[r2SCAN+rVV10] Sc2Au3P4 (P-1, No. 2): density = 7.61 g/cm^3, energy relative to competing phases = 98 meV/atom, E_coh = 4.50 eV atom⁻¹, density of states at the Fermi energy = 0.16 per eV per atom
[r²SCAN] PdTiO4(010) surface (Pmn2_1, No. 31): surface energy per unit area = 1.0 J m⁻²
[r²SCAN] YNbCo (P4/nmm, No. 129): cell volume per atom = 20 Å³/atom
[r²SCAN] Pt2Cr3Te4 (P3m1, No. 156): shear modulus μ = 12 GPa, E = 33 GPa